ordered SrNiCuSi0.5Ge0.5 in P3m1 (periodic 2/2 multilayer) was studied in PBEsol, where its theoretical energy band gap equals 0.0 eV.